Simulation summary

Within r2SCAN+rVV10, TaRu2Cd in Fm-3m is found to have a formation energy from the elements of -0.14 eV/atom.